{"compound": "BaPtAuBi2", "system": "(100) film, about 10 Å thick (on the ordered crystal's own axes)", "method": "DFT-r2SCAN", "work function [eV]": 3.6}
{"compound": "Ba5Ga2Bi5", "space_group": "C2/m", "system": "(110) surface, 4.5 Å film", "method": "DFT-PBEsol", "work function [eV]": 2.6}
{"compound": "AuMn₂N", "space_group": "R3̄m, rhombohedral", "system": "(112̄0) face, 5.7 Å thin film", "method": "DFT-PBEsol", "work function [eV]": 4.4}
{"compound": "Ga₃Rh₄Sc", "space_group": "R3̄m, rhombohedral", "system": "(101̄0) face, 6.2 Å thin film", "method": "HSEsol", "work function [eV]": 4.2}
{"compound": "NbTe2", "space_group": "P63/mmc", "system": "sheet, 3 layers", "method": "DFT (LDA)", "work function [eV]": 4.8}
{"compound": "Ir₄Cr", "space_group": "I4/m, tetragonal", "system": "(001) face, 7.5 Å thin film", "method": "DFT-r2SCAN", "work function [eV]": 5.2}
{"compound": "Ta4NbIr5", "space_group": "P4/mmm", "system": "(110) surface, 8.1 Å film", "method": "rev-vdW-DF2", "work function [eV]": 4.9}
{"compound": "BiAu₄Pd₅", "space_group": "P4/mmm, tetragonal", "system": "(110) face, 7.1 Å thin film", "method": "DFT-HSE06", "remark": "doubtful: the cells may differ in a second way, such as a distortion that only some of them made, so their differences needn't come from the stated change", "work function [eV]": 5.0}
{"compound": "SnZrHf", "space_group": "Pnma, orthorhombic", "system": "(010) face, 9.6 Å thin film", "method": "GAM", "work function [eV]": 4.0}
{"compound": "ReUB₄", "space_group": "Cmmm, orthorhombic", "system": "(010) face, 13.9 Å thin film", "method": "N12", "work function [eV]": 2.8}
{"compound": "Hf2Ni2Ga", "system": "(101) film, about 12 Å thick (on the ordered crystal's own axes), with Pt for the outermost Ni", "method": "SG4", "work function [eV]": 3.6}
{"compound": "Hf2Se", "system": "(0001) film, about 12 Å thick, with Sn for the outermost Hf", "method": "DFT (LDA)", "remark": "doubtful", "work function [eV]": 3.6}
{"compound": "Mo₄Ta₃", "space_group": "R3̄m, rhombohedral", "system": "(0001) face, 13.0 Å thin film", "method": "HISS", "work function [eV]": 4.0}
{"compound": "Cu₂SrAs₂", "system": "slab model of the (100) surface, ≈11-Å-thick layer with the outermost Cu substituted by Ag, indices in the ordered crystal's lattice basis", "method": "DFT (LDA)", "work function [eV]": 4.2}
{"compound": "Ga₂PdCaGe", "space_group": "I4mm, tetragonal", "system": "(100) face, 6.2 Å thin film", "method": "PBEsol+SOC", "work function [eV]": 4.0}
{"compound": "ZrCoGe", "space_group": "P4/nmm", "system": "(001) surface, 19.2 Å film", "method": "DFT-PBEsol", "work function [eV]": 3.1}